Calculated properties

According to HSE06 hybrid DFT, a N substitutional on O next to a N substitutional on O in bixbyite indium(III) oxide (charge +3, spin 1/2, about C1 symmetry, nucleus: In with 5 O at 2.09 to 2.18 Å, 3.58 Å from the atom with the most spin) has a quadrupole coupling eQVzz/h of ¹¹⁵In of 317 MHz, a field-gradient asymmetry η of 0.07, a net spin on the atom (in its Voronoi cell) of 0.004 electrons, a net p spin on the atom (in its PAW sphere) of 0.001 electrons and a net d spin on the atom (in its PAW sphere) of 0.001 electrons.

At the DD-PBE0 on HSE06 geometries level, W on In's site next to a vacancy of In in InGaZnO4 in P2/m (Ga and Zn ordered in rows, charge +1, spin 1/2, on the In site with 6 O at a mean 2.19 Å and the In site with 6 O at a mean 2.19 Å, about C1 symmetry, nucleus: In with 6 O at 2.14 to 2.22 Å, 5.06 Å from the atom with the most spin) (remark: the sign means little, as η is near 1) shows a quadrupole coupling eQVzz/h of ¹¹⁵In of 156 MHz.